DFT results

GGA-PBEsol run on In₂GaSc₃N₆ (Pm) (remark: doubtful) finished: hole mass (harmonic mean over directions) = 0.660 m_e
r2SCAN meta-GGA run on ordered SnSe₀.₂₅S₀.₇₅ (Pm), sheet, 1 layer finished: hole mass (harmonic mean over directions) = 0.230 m_e
LAK run on rucklidgeite (Bi₂PbTe₄), sheet, 1 layer finished: hole mass (harmonic mean over directions) = 0.262 m_e
GGA-PBE run on Y2Sc2AlIn3N8 (P2) finished: hole mass (harmonic mean over directions) = 0.650 m_e, highest zone-centre vibration of the computed cell = 637.9 cm⁻¹
DFT-LDA run on ordered Sc₀.₅In₀.₅N (P3m1) finished: hole mass (harmonic mean over directions) = 0.562 m_e
GGA-PBEsol run on ordered NaO₃I₀.₅Br₀.₅ (P2₁) finished: hole mass (harmonic mean over directions) = 2.485 m_e, energy of mixing from NaO3Br and NaO3I in the P213 structure = 5.560 meV/atom
GGA-PBEsol run on CSiO₄ (C222₁) finished: hole mass (harmonic mean over directions) = 1.918 m_e
GGA-PBEsol run on Cs₂TeBr₃Cl₃ (Fmm2) finished: hole mass (harmonic mean over directions) = 1.540 m_e, shear modulus (Hill average) = 6.24 GPa, Young's modulus (Hill average) = 15.75 GPa, highest zone-centre vibration of the computed cell = 255.5 cm⁻¹, energy of mixing from Cs2TeCl6 and Cs2TeBr6 in the Fm-3m structure = 3.692 meV/atom, Poisson's ratio (Hill average) = 0.261
GGA-PBEsol run on Sn₃TiO₈ (P3m1) (remark: doubtful) finished: hole mass (harmonic mean over directions) = 4.129 m_e
GGA-PBEsol run on In₂PBr (Pmn2₁) finished: hole mass (harmonic mean over directions) = 0.389 m_e, shear modulus (Hill average) = 14.07 GPa, Young's modulus (Hill average) = 36.18 GPa, Poisson's ratio (Hill average) = 0.286, longitudinal speed of sound in a polycrystal = 2.972 km/s
r2SCAN meta-GGA run on ordered In₀.₂Ga₀.₄Al₀.₄Sb (R3m) finished: hole mass (harmonic mean over directions) = 0.113 m_e
PBE+D3(BJ) run on vanadyl arsenate (Pmn2₁) (remark: doubtful) finished: hole mass (harmonic mean over directions) = 4.342 m_e
GGA-PBEsol run on Hf5ZrSi2O16 (I-4m2) (remark: doubtful) finished: hole mass (harmonic mean over directions) = 2.715 m_e
r2SCAN meta-GGA run on ordered In₀.₂₅Al₀.₇₅As (Amm2) finished: hole mass (harmonic mean over directions) = 0.229 m_e
LDA (VWN) run on 2H-SnS2 (P-3m1) finished: hole mass (harmonic mean over directions) = 0.667 m_e
GGA-PBE run on ordered Hf₀.₅Zr₀.₅Si₀.₅Ge₀.₅O₄ (I-4) (remark: doubtful) finished: hole mass (harmonic mean over directions) = 1.536 m_e
r2SCAN meta-GGA run on Pb2SO (Pmc21) finished: hole mass (harmonic mean over directions) = 0.494 m_e
PBE+D3(BJ) run on ZnCdHg2I8 (I-42m) finished: hole mass (harmonic mean over directions) = 0.558 m_e, energy of mixing from CdHgI4 and ZnHgI4 in the P-4m2 structure = -1.525 meV/atom
DFT-LDA run on PtSnZr₂S₈ (C2/m), sheet, 1 layer (remark: doubtful) finished: hole mass (harmonic mean over directions) = 0.359 m_e
GGA-PBEsol run on InSc₂Y₂N₅ (I4mm) (remark: doubtful: the gap is so narrow that the bands may be inverted) finished: hole mass (harmonic mean over directions) = 0.379 m_e
GGA-PBE run on PtNi₃O₈ (P-3m1) finished: hole mass (harmonic mean over directions) = 2.893 m_e
PW91 run on Al₂In₃BN₆ (P31m) finished: hole mass (harmonic mean over directions) = 0.354 m_e
GGA-PBE run on AlScLa₂O₆ (R-3) finished: hole mass (harmonic mean over directions) = 1.000 m_e
PBEsol+D3 run on CsRbTl2Cl6 (F-43m) finished: hole mass (harmonic mean over directions) = 0.606 m_e
GGA-PBEsol run on ordered Ge₀.₅Sn₁.₅SiN₄ (Pm) (remark: doubtful) finished: hole mass (harmonic mean over directions) = 8.702 m_e
mBJ run on InAlO₃ (R3c) finished: hole mass (harmonic mean over directions) = 3.073 m_e
rSCAN run on ordered AlAs₀.₇₅Sb₀.₂₅ (Pmm2) (remark: doubtful) finished: hole mass (harmonic mean over directions) = 0.365 m_e
rev-vdW-DF2 run on ZrSnF₆ (P2/c) finished: hole mass (harmonic mean over directions) = 1.324 m_e
GGA-PBE run on zinc metasilicate (R32) (remark: doubtful) finished: hole mass (harmonic mean over directions) = 1.329 m_e
RPBE run on ordered Al₀.₅In₀.₅GaS₃ (R3) finished: hole mass (harmonic mean over directions) = 0.635 m_e
GGA-PBE run on Al₆As₂PSb₃ (P31m) (remark: doubtful: the gap is so narrow that the bands may be inverted) finished: hole mass (harmonic mean over directions) = 0.226 m_e
optB88-vdW run on Sn2Pt2S7Se (Cm), sheet, 1 layer finished: hole mass (harmonic mean over directions) = 0.593 m_e